Calculations on MgPd6In (space group I4mm) with r2SCAN meta-GGA yield a CIE L* of 83, a colour parameter a* of -1, a CIE 1976 b* coordinate of 3 and a C* value in CIELAB color space of 3.

Calculations on Sn2Ga4In5 (space group C2/m) with r2SCAN meta-GGA yield a CIE L* of 93, a colour parameter a* of 0.00, a CIE 1976 b* coordinate of 0.00 and a C* value in CIELAB color space of 0.00.

Calculations on Al4Au3La2Si2 (space group Cmmm) with r2SCAN meta-GGA yield a CIE L* of 74, a colour parameter a* of 0.00, a CIE 1976 b* coordinate of 3 and a C* value in CIELAB color space of 3.

With r2SCAN meta-GGA, we obtain for Ga2Ir4NiMg (space group P4/mmm) a CIE L* of 78, a colour parameter a* of 0.00, a CIE 1976 b* coordinate of 0.00 and a C* value in CIELAB color space of 0.00.

Calculations on AuYSi (space group P-6m2) with r2SCAN meta-GGA yield a CIE L* of 73, a colour parameter a* of 5, a CIE 1976 b* coordinate of 27 and a C* value in CIELAB color space of 27.

Calculations on PtNi3Ca2Si4 (space group P-4m2) with r2SCAN meta-GGA yield a CIE L* of 79, a colour parameter a* of 1, a CIE 1976 b* coordinate of 9 and a C* value in CIELAB color space of 9.

With r2SCAN meta-GGA, we obtain for Hf2Pd2Cu2InAl (space group P-4m2) a CIE L* of 72, a colour parameter a* of 7, a CIE 1976 b* coordinate of 11 and a C* value in CIELAB color space of 13.

With r²SCAN+U, we obtain for RhCuO3 (space group Cmmm) a CIE L* of 61, a colour parameter a* of -2, a CIE 1976 b* coordinate of 4 and a C* value in CIELAB color space of 5.

With r2SCAN meta-GGA, we obtain for Pt2LaAs2 (space group I4/mmm) a CIE L* of 72, a colour parameter a* of 4, a CIE 1976 b* coordinate of -1 and a C* value in CIELAB color space of 5.

Calculations on IrNiCrW (space group Pmmm) with r2SCAN meta-GGA yield a CIE L* of 84, a colour parameter a* of -1, a CIE 1976 b* coordinate of 0.00 and a C* value in CIELAB color space of 1.

With r2SCAN meta-GGA, we obtain for SnIn3Sc4 (space group Pmm2) a CIE L* of 73, a colour parameter a* of -1, a CIE 1976 b* coordinate of 8 and a C* value in CIELAB color space of 8.

Calculations on LaIr6Ge6 (space group P6/mmm) with r2SCAN meta-GGA yield a CIE L* of 80, a colour parameter a* of -4, a CIE 1976 b* coordinate of 5 and a C* value in CIELAB color space of 7.